Calculated properties

Compound  Case  Method  Remark  Result
amorphous InGaZnO_x (In/Ga/Zn molar ratio 1/3/2)  O atom (neighbours Ga at 1.82 Å (which has 4 O), Ga at 1.83 Å (4 O), Zn at 1.97 Å (4 O)), pristine structure from quench run 5, 1 eV line broadening, absolute energy scale set by the measured peak of ZnO  r²SCAN with half a core hole  such values missed their lab check; a learned potential made the glass  X-ray absorption onset E_onset at the O K edge (0.25 Mb criterion) 533.17 eV; O K-edge XAS centroid (528–548 eV) 539.27 eV; O K-edge XAS peak position (1st of 2 peaks) 537.0 eV; O K-edge photoabsorption peak location (no. 2 of 2) 546.2 eV
InGaZnO4 quenched into the amorphous state at 3 K ps⁻¹  O atom (of a hydroxyl; neighbours Zn at 1.90 Å (which has 4 O), Zn at 1.95 Å (4 O), Zn at 2.03 Å (5 O); H at 1.032 Å; 1.03 Å from the defect) at interstitial H (charge +1; as a hydroxyl; nearest metals Zn at 2.3 Å, Zn at 2.4 Å, Zn at 2.5 Å, Ga at 2.6 Å and In at 2.9 Å), 1 eV broadening applied, energy calibrant: measured ZnO peak  LAK with a full core hole on r²SCAN geometries  such values missed their lab check; a learned potential made the glass; includes a lasting rearrangement of the glass  X-ray absorption onset E_onset at the O K edge (0.25 Mb criterion) 533.58 eV; O K-edge XAS centroid (528–548 eV) 540.02 eV; O K-edge XAS peak position (1st of 4 peaks) 538.1 eV; O K-edge photoabsorption peak location (no. 2 of 4) 540.2 eV; energy of the 3rd of 4 peaks in the O K-edge XAS spectrum 541.6 eV; 4th peak energy in O K-XANES (of 4 peaks) 545.8 eV
amorphous InGaZnO_x (In/Ga/Zn molar ratio 2/1/3)  O atom (neighbours Ga at 1.87 Å (which has 4 O), In at 2.22 Å (5 O), In at 2.22 Å (5 O), In at 2.23 Å (6 O)), pristine structure from quench run 3, 1 eV line broadening, absolute energy scale set by the measured peak of ZnO  r²SCAN with half a core hole  such values missed their lab check; a learned potential made the glass  X-ray absorption onset E_onset at the O K edge (0.25 Mb criterion) 531.51 eV; O K-edge XAS centroid (528–548 eV) 538.69 eV; O K-edge XAS peak position (1st of 4 peaks) 534.1 eV; O K-edge photoabsorption peak location (no. 2 of 4) 536.4 eV; energy of the 3rd of 4 peaks in the O K-edge XAS spectrum 538.9 eV; 4th peak energy in O K-XANES (of 4 peaks) 544.1 eV
amorphous InGaZnO_x (In/Ga/Zn molar ratio 5/1/3)  O atom (neighbours Ga at 1.85 Å (which has 4 O), Zn at 2.04 Å (4 O), In at 2.11 Å (5 O), Zn at 2.26 Å (4 O); 3.52 Å from the defect) at an O vacancy (charge +2; the missing O was bonded to 1 In, 1 Ga and 1 Zn; nearest metals Ga at 1.8 Å, Zn at 2.1 Å, In at 2.4 Å, Zn at 3.3 Å and In at 3.4 Å), 1 eV broadening applied, energy calibrant: measured ZnO peak  r²SCAN with half a core hole  such values missed their lab check; a learned potential made the glass  X-ray absorption onset E_onset at the O K edge (0.25 Mb criterion) 532.03 eV; O K-edge XAS centroid (528–548 eV) 538.73 eV; O K-edge XAS peak position (1st of 3 peaks) 537.6 eV; O K-edge photoabsorption peak location (no. 2 of 3) 541.7 eV; energy of the 3rd of 3 peaks in the O K-edge XAS spectrum 543.6 eV
amorphous indium-gallium oxide (2:1 In:Ga)  O atom (neighbours Ga at 1.89 Å (which has 4 O), In at 2.25 Å (6 O), In at 2.26 Å (6 O), In at 2.36 Å (6 O)), pristine structure from quench run 8, 1 eV line broadening, absolute energy scale set by the measured peak of ZnO  r²SCAN with a full core hole  such values missed their lab check; a learned potential made the glass  X-ray absorption onset E_onset at the O K edge (0.25 Mb criterion) 532.24 eV; O K-edge XAS centroid (528–548 eV) 537.83 eV; O K-edge XAS peak position (1st of 3 peaks) 533.9 eV; O K-edge photoabsorption peak location (no. 2 of 3) 536.6 eV; energy of the 3rd of 3 peaks in the O K-edge XAS spectrum 538.2 eV
Ga2O3 in the amorphous phase  O atom (of a hydroxyl; neighbours Ga at 1.89 Å (which has 4 O), Ga at 1.92 Å (4 O); H at 0.973 Å; 0.97 Å from the defect) at interstitial H (charge +1; as a hydroxyl; nearest metals Ga at 2.4 Å, Ga at 2.5 Å, Ga at 2.7 Å, Ga at 3.0 Å and Ga at 3.5 Å), 1 eV broadening applied, energy calibrant: measured ZnO peak  r²SCAN with a full core hole  such values missed their lab check; a learned potential made the glass; includes a lasting rearrangement of the glass  X-ray absorption onset E_onset at the O K edge (0.25 Mb criterion) 534.66 eV; O K-edge XAS centroid (528–548 eV) 539.47 eV; O K-edge XAS peak position (1st of 2 peaks) 536.5 eV; O K-edge photoabsorption peak location (no. 2 of 2) 539.8 eV
amorphous gallium-zinc oxide (1:5 Ga:Zn)  O atom (neighbours Ga at 1.85 Å (which has 4 O), Zn at 1.91 Å (4 O), Zn at 2.04 Å (4 O), Zn at 2.09 Å (4 O)), pristine structure from quench run 5, 1 eV line broadening, absolute energy scale set by the measured peak of ZnO  LAK with a full core hole on r²SCAN geometries  such values missed their lab check; a learned potential made the glass  X-ray absorption onset E_onset at the O K edge (0.25 Mb criterion) 532.69 eV; O K-edge XAS centroid (528–548 eV) 538.64 eV; O K-edge XAS peak position (1st of 2 peaks) 535.3 eV; O K-edge photoabsorption peak location (no. 2 of 2) 537.6 eV
amorphous In-Ga-Zn oxide (In:Ga:Zn = 1:1:2)  O atom (neighbours Zn at 1.92 Å (which has 4 O), Zn at 1.97 Å (4 O), Zn at 2.01 Å (4 O), In at 2.29 Å (6 O)), defect-free, quenched sample 6, 1 eV broadening, energy scale calibrated to ZnO's measured peak  r²SCAN with half a core hole  such values missed their lab check; a learned potential made the glass  X-ray absorption onset E_onset at the O K edge (0.25 Mb criterion) 531.85 eV; O K-edge XAS centroid (528–548 eV) 538.95 eV; O K-edge XAS peak position (1st of 2 peaks) 535.0 eV; O K-edge photoabsorption peak location (no. 2 of 2) 543.3 eV
amorphous indium-gallium oxide (1:2 In:Ga)  O atom (neighbours Ga at 1.87 Å (which has 4 O), In at 2.06 Å (7 O), In at 2.18 Å (6 O); 3.84 Å from the defect) at an O vacancy (charge 0; the missing O was bonded to 1 In and 2 Ga; nearest metals Ga at 1.5 Å, In at 1.5 Å, Ga at 2.5 Å, Ga at 3.3 Å and In at 3.4 Å), 1 eV broadening applied, energy calibrant: measured ZnO peak  r²SCAN with half a core hole  such values missed their lab check; a learned potential made the glass  X-ray absorption onset E_onset at the O K edge (0.25 Mb criterion) 532.36 eV; O K-edge XAS centroid (528–548 eV) 538.54 eV; O K-edge XAS peak position (1st of 3 peaks) 533.9 eV; O K-edge photoabsorption peak location (no. 2 of 3) 536.4 eV; energy of the 3rd of 3 peaks in the O K-edge XAS spectrum 540.3 eV
amorphous In-Ga-Zn oxide (In:Ga:Zn = 3:2:1)  O atom (neighbours Ga at 1.85 Å (which has 4 O), In at 2.15 Å (5 O), In at 2.28 Å (6 O)), defect-free, quenched sample 6, 1 eV broadening, energy scale calibrated to ZnO's measured peak  LAK with a full core hole on r²SCAN geometries  such values missed their lab check; a learned potential made the glass  X-ray absorption onset E_onset at the O K edge (0.25 Mb criterion) 531.60 eV; O K-edge XAS centroid (528–548 eV) 538.19 eV; O K-edge XAS peak position (1st of 2 peaks) 533.3 eV; O K-edge photoabsorption peak location (no. 2 of 2) 536.5 eV
amorphous InGaZnO_x (In/Ga/Zn molar ratio 1/4/1)  O atom (neighbours Ga at 1.91 Å (which has 6 O), Zn at 1.99 Å (5 O), In at 2.10 Å (6 O)), pristine structure from quench run 4, 1 eV line broadening, absolute energy scale set by the measured peak of ZnO  r²SCAN with half a core hole  such values missed their lab check; a learned potential made the glass  X-ray absorption onset E_onset at the O K edge (0.25 Mb criterion) 531.64 eV; O K-edge XAS centroid (528–548 eV) 538.92 eV; O K-edge XAS peak position (1st of 4 peaks) 534.2 eV; O K-edge photoabsorption peak location (no. 2 of 4) 537.5 eV; energy of the 3rd of 4 peaks in the O K-edge XAS spectrum 540.9 eV; 4th peak energy in O K-XANES (of 4 peaks) 545.8 eV
amorphous indium-gallium oxide (3:1 In:Ga)  O atom (neighbours Ga at 1.86 Å (which has 5 O), In at 2.15 Å (6 O), In at 2.15 Å (6 O), In at 2.27 Å (6 O)), pristine structure from quench run 6, 1 eV line broadening, absolute energy scale set by the measured peak of ZnO  r²SCAN with half a core hole  such values missed their lab check; a learned potential made the glass  X-ray absorption onset E_onset at the O K edge (0.25 Mb criterion) 532.10 eV; O K-edge XAS centroid (528–548 eV) 539.16 eV; O K-edge XAS peak position (1st of 3 peaks) 534.2 eV; O K-edge photoabsorption peak location (no. 2 of 3) 540.3 eV; energy of the 3rd of 3 peaks in the O K-edge XAS spectrum 542.4 eV
amorphous gallium-zinc oxide (1:1 Ga:Zn)  O atom (neighbours Ga at 1.85 Å (which has 4 O), Zn at 2.03 Å (4 O), Zn at 2.04 Å (4 O), Zn at 2.07 Å (5 O)), pristine structure from quench run 8, 1 eV line broadening, absolute energy scale set by the measured peak of ZnO  r²SCAN with half a core hole  such values missed their lab check; a learned potential made the glass  X-ray absorption onset E_onset at the O K edge (0.25 Mb criterion) 532.63 eV; O K-edge XAS centroid (528–548 eV) 538.97 eV; O K-edge XAS peak position (1st of 2 peaks) 535.5 eV; O K-edge photoabsorption peak location (no. 2 of 2) 541.9 eV
amorphous indium-zinc oxide (2:1 In:Zn)  O atom (neighbours Zn at 1.96 Å (which has 4 O), Zn at 2.00 Å (5 O), In at 2.14 Å (4 O), In at 2.42 Å (6 O)), pristine structure from quench run 7, 1 eV line broadening, absolute energy scale set by the measured peak of ZnO  r²SCAN with a full core hole  such values missed their lab check; a learned potential made the glass  X-ray absorption onset E_onset at the O K edge (0.25 Mb criterion) 531.49 eV; O K-edge XAS centroid (528–548 eV) 538.22 eV; O K-edge XAS peak position (1st of 2 peaks) 534.0 eV; O K-edge photoabsorption peak location (no. 2 of 2) 540.3 eV
amorphous gallium-zinc oxide (2:1 Ga:Zn)  O atom (neighbours Zn at 1.87 Å (which has 4 O), Ga at 1.88 Å (5 O), Zn at 1.95 Å (4 O)), pristine structure from quench run 8, 1 eV line broadening, absolute energy scale set by the measured peak of ZnO  LAK with a full core hole on r²SCAN geometries  such values missed their lab check; a learned potential made the glass  X-ray absorption onset E_onset at the O K edge (0.25 Mb criterion) 531.87 eV; O K-edge XAS centroid (528–548 eV) 538.83 eV; O K-edge XAS peak position (1st of 3 peaks) 534.9 eV; O K-edge photoabsorption peak location (no. 2 of 3) 542.3 eV; energy of the 3rd of 3 peaks in the O K-edge XAS spectrum 547.1 eV
amorphous In-Ga-Zn oxide (In:Ga:Zn = 2:3:1)  O atom (neighbours Ga at 1.80 Å (which has 4 O), Ga at 1.85 Å (4 O), In at 2.28 Å (5 O); 3.38 Å from the defect) at an O vacancy (charge +2; the missing O was bonded to 1 In and 2 Ga; nearest metals Ga at 2.4 Å, In at 2.5 Å, Ga at 3.4 Å, In at 3.4 Å and Ga at 3.4 Å), 1 eV broadening, energy scale calibrated to ZnO's measured peak  r²SCAN with a full core hole  such values missed their lab check; a learned potential made the glass; includes a lasting rearrangement of the glass  X-ray absorption onset E_onset at the O K edge (0.25 Mb criterion) 532.06 eV; O K-edge XAS centroid (528–548 eV) 538.62 eV; O K-edge XAS peak position (1st of 3 peaks) 533.7 eV; O K-edge photoabsorption peak location (no. 2 of 3) 538.6 eV; energy of the 3rd of 3 peaks in the O K-edge XAS spectrum 545.3 eV
amorphous indium-zinc oxide (1:3 In:Zn)  O atom (neighbours Zn at 1.88 Å (which has 4 O), Zn at 1.95 Å (4 O), Zn at 1.96 Å (4 O)), pristine structure from quench run 5, 1 eV line broadening, absolute energy scale set by the measured peak of ZnO  r²SCAN with a full core hole  such values missed their lab check; a learned potential made the glass  X-ray absorption onset E_onset at the O K edge (0.25 Mb criterion) 531.51 eV; O K-edge XAS centroid (528–548 eV) 538.40 eV; O K-edge XAS peak position (1st of 3 peaks) 534.8 eV; O K-edge photoabsorption peak location (no. 2 of 3) 539.6 eV; energy of the 3rd of 3 peaks in the O K-edge XAS spectrum 543.2 eV
amorphous InGaZnO_x (In/Ga/Zn molar ratio 4/2/3)  O atom (neighbours Ga at 1.84 Å (which has 4 O), Ga at 1.86 Å (4 O), In at 2.12 Å (6 O)), pristine structure from quench run 5, 1 eV line broadening, absolute energy scale set by the measured peak of ZnO  r²SCAN with half a core hole  such values missed their lab check; a learned potential made the glass  X-ray absorption onset E_onset at the O K edge (0.25 Mb criterion) 532.51 eV; O K-edge XAS centroid (528–548 eV) 539.19 eV; O K-edge XAS peak position (1st of 2 peaks) 534.2 eV; O K-edge photoabsorption peak location (no. 2 of 2) 538.2 eV
In2O3 in the amorphous phase  O atom (neighbours In at 2.12 Å (which has 6 O), In at 2.13 Å (5 O), In at 2.17 Å (6 O), In at 2.17 Å (6 O)), pristine structure from quench run 6, 1 eV line broadening, absolute energy scale set by the measured peak of ZnO  LAK with a full core hole on r²SCAN geometries  such values missed their lab check; a learned potential made the glass  X-ray absorption onset E_onset at the O K edge (0.25 Mb criterion) 531.98 eV; O K-edge XAS centroid (528–548 eV) 538.57 eV; O K-edge XAS peak position (1st of 3 peaks) 533.5 eV; O K-edge photoabsorption peak location (no. 2 of 3) 537.6 eV; energy of the 3rd of 3 peaks in the O K-edge XAS spectrum 539.2 eV
amorphous InGaZnO_x (In/Ga/Zn molar ratio 2/1/2)  O atom (of a hydroxyl; neighbours Zn at 1.94 Å (which has 4 O), In at 2.06 Å (5 O); H at 0.987 Å; 0.99 Å from the defect) at interstitial H (charge +1; as a hydroxyl; nearest metals Zn at 2.5 Å, In at 2.7 Å, Zn at 2.7 Å, In at 2.8 Å and In at 3.5 Å), 1 eV broadening applied, energy calibrant: measured ZnO peak  r²SCAN with half a core hole  such values missed their lab check; a learned potential made the glass; includes a lasting rearrangement of the glass  X-ray absorption onset E_onset at the O K edge (0.25 Mb criterion) 533.34 eV; O K-edge XAS centroid (528–548 eV) 540.08 eV; O K-edge XAS peak position (1st of 2 peaks) 537.6 eV; O K-edge photoabsorption peak location (no. 2 of 2) 539.9 eV
amorphous indium-zinc oxide (5:1 In:Zn)  O atom (neighbours In at 2.05 Å (which has 5 O), In at 2.21 Å (6 O), In at 2.21 Å (5 O)), pristine structure from quench run 7, 1 eV line broadening, absolute energy scale set by the measured peak of ZnO  LAK with a full core hole on r²SCAN geometries  such values missed their lab check; a learned potential made the glass  X-ray absorption onset E_onset at the O K edge (0.25 Mb criterion) 530.94 eV; O K-edge XAS centroid (528–548 eV) 538.01 eV; O K-edge XAS peak position (1st of 4 peaks) 532.8 eV; O K-edge photoabsorption peak location (no. 2 of 4) 536.3 eV; energy of the 3rd of 4 peaks in the O K-edge XAS spectrum 540.0 eV; 4th peak energy in O K-XANES (of 4 peaks) 543.5 eV
amorphous In-Ga oxide (In:Ga = 1:1)  O atom (neighbours In at 2.07 Å (which has 6 O), In at 2.08 Å (6 O), In at 2.11 Å (6 O)), defect-free, quenched sample 7, 1 eV broadening, energy scale calibrated to ZnO's measured peak  r²SCAN with a full core hole  such values missed their lab check; a learned potential made the glass  X-ray absorption onset E_onset at the O K edge (0.25 Mb criterion) 531.37 eV; O K-edge XAS centroid (528–548 eV) 538.34 eV; O K-edge XAS peak position (1st of 3 peaks) 533.1 eV; O K-edge photoabsorption peak location (no. 2 of 3) 537.5 eV; energy of the 3rd of 3 peaks in the O K-edge XAS spectrum 543.1 eV
amorphous gallium-zinc oxide (5:1 Ga:Zn)  O atom (neighbours Ga at 1.84 Å (which has 4 O), Ga at 1.88 Å (5 O), Ga at 1.93 Å (5 O)), pristine structure from quench run 8, 1 eV line broadening, absolute energy scale set by the measured peak of ZnO  r²SCAN with half a core hole  such values missed their lab check; a learned potential made the glass  X-ray absorption onset E_onset at the O K edge (0.25 Mb criterion) 533.00 eV; O K-edge XAS centroid (528–548 eV) 539.53 eV; O K-edge XAS peak position (1st of 2 peaks) 535.3 eV; O K-edge photoabsorption peak location (no. 2 of 2) 540.2 eV
amorphous indium-gallium oxide (1:5 In:Ga)  O atom (neighbours Ga at 1.84 Å (which has 4 O), Ga at 1.84 Å (4 O), Ga at 2.08 Å (5 O)), pristine structure from quench run 8, 1 eV line broadening, absolute energy scale set by the measured peak of ZnO  r²SCAN with a full core hole  such values missed their lab check; a learned potential made the glass  X-ray absorption onset E_onset at the O K edge (0.25 Mb criterion) 532.73 eV; O K-edge XAS centroid (528–548 eV) 538.73 eV; O K-edge XAS peak position (1st of 3 peaks) 534.7 eV; O K-edge photoabsorption peak location (no. 2 of 3) 538.0 eV; energy of the 3rd of 3 peaks in the O K-edge XAS spectrum 545.2 eV
amorphous InGaZnO_x (In/Ga/Zn molar ratio 2/1/1)  O atom (neighbours Zn at 1.87 Å (which has 4 O), Ga at 1.95 Å (5 O), Zn at 2.07 Å (4 O), In at 2.28 Å (5 O); 2.17 Å from the defect) at an O vacancy (charge +2; the missing O was bonded to 1 In, 1 Ga and 2 Zn; nearest metals Zn at 1.9 Å, Ga at 2.0 Å, In at 2.0 Å, Zn at 2.7 Å and Zn at 3.7 Å), 1 eV broadening applied, energy calibrant: measured ZnO peak  r²SCAN with half a core hole  such values missed their lab check; a learned potential made the glass; includes a lasting rearrangement of the glass  X-ray absorption onset E_onset at the O K edge (0.25 Mb criterion) 531.71 eV; O K-edge XAS centroid (528–548 eV) 538.93 eV; O K-edge XAS peak position (1st of 3 peaks) 534.6 eV; O K-edge photoabsorption peak location (no. 2 of 3) 542.3 eV; energy of the 3rd of 3 peaks in the O K-edge XAS spectrum 544.7 eV
amorphous In-Ga-Zn oxide (In:Ga:Zn = 4:1:1)  O atom (neighbours Ga at 1.89 Å (which has 4 O), Ga at 1.89 Å (4 O), In at 2.27 Å (5 O), In at 2.28 Å (6 O); 2.49 Å from the defect) at an O vacancy (charge +2; the missing O was bonded to 3 In and 1 Ga; nearest metals Ga at 2.3 Å, In at 2.6 Å, In at 2.6 Å, In at 2.6 Å and Zn at 2.7 Å), 1 eV broadening, energy scale calibrated to ZnO's measured peak  r²SCAN with half a core hole  such values missed their lab check; a learned potential made the glass  X-ray absorption onset E_onset at the O K edge (0.25 Mb criterion) 532.45 eV; O K-edge XAS centroid (528–548 eV) 539.01 eV; O K-edge XAS peak position (1st of 2 peaks) 535.1 eV; O K-edge photoabsorption peak location (no. 2 of 2) 538.7 eV
amorphous InGaZnO_x (In/Ga/Zn molar ratio 1/3/6)  O atom (neighbours Zn at 2.03 Å (which has 4 O), In at 2.08 Å (5 O), Zn at 2.09 Å (5 O), In at 2.20 Å (6 O)), pristine structure from quench run 5, 1 eV line broadening, absolute energy scale set by the measured peak of ZnO  r²SCAN with a full core hole  such values missed their lab check; a learned potential made the glass  X-ray absorption onset E_onset at the O K edge (0.25 Mb criterion) 531.55 eV; O K-edge XAS centroid (528–548 eV) 538.31 eV; O K-edge XAS peak position (1st of 2 peaks) 534.0 eV; O K-edge photoabsorption peak location (no. 2 of 2) 538.6 eV
amorphous In-Ga-Zn oxide (In:Ga:Zn = 5:1:6)  O atom (neighbours Zn at 1.90 Å (which has 3 O), Zn at 1.91 Å (3 O), Zn at 1.98 Å (5 O), In at 2.23 Å (5 O); 3.08 Å from the defect) at an O vacancy (charge +2; the missing O was bonded to 4 Zn; nearest metals Zn at 2.5 Å, Zn at 2.6 Å, Zn at 2.6 Å, Zn at 2.9 Å and Zn at 3.0 Å), 1 eV broadening, energy scale calibrated to ZnO's measured peak  r²SCAN with half a core hole  such values missed their lab check; a learned potential made the glass  X-ray absorption onset E_onset at the O K edge (0.25 Mb criterion) 531.48 eV; O K-edge XAS centroid (528–548 eV) 539.19 eV; O K-edge XAS peak position (1st of 4 peaks) 532.8 eV; O K-edge photoabsorption peak location (no. 2 of 4) 537.1 eV; energy of the 3rd of 4 peaks in the O K-edge XAS spectrum 540.1 eV; 4th peak energy in O K-XANES (of 4 peaks) 544.4 eV
amorphous InGaZnO_x (In/Ga/Zn molar ratio 3/1/2)  O atom (neighbours Zn at 1.93 Å (which has 4 O), Zn at 2.11 Å (4 O), In at 2.18 Å (5 O), In at 2.33 Å (5 O); 2.49 Å from the defect) at an O vacancy (charge +2; the missing O was bonded to 1 In and 3 Zn; nearest metals Zn at 2.2 Å, In at 2.3 Å, Zn at 2.5 Å, Zn at 2.5 Å and Zn at 3.4 Å), 1 eV broadening applied, energy calibrant: measured ZnO peak  LAK with a full core hole on r²SCAN geometries  such values missed their lab check; a learned potential made the glass  X-ray absorption onset E_onset at the O K edge (0.25 Mb criterion) 531.12 eV; O K-edge XAS centroid (528–548 eV) 538.25 eV; O K-edge XAS peak position (1st of 5 peaks) 532.3 eV; O K-edge photoabsorption peak location (no. 2 of 5) 533.7 eV; energy of the 3rd of 5 peaks in the O K-edge XAS spectrum 535.4 eV; 4th peak energy in O K-XANES (of 5 peaks) 539.4 eV